DFT results

## YRuPtSi2 (I-4m2)
r2SCAN results
color coordinate L*: 77
CIE 1976 a* coordinate: -3
color parameter b*: 14
C*: 14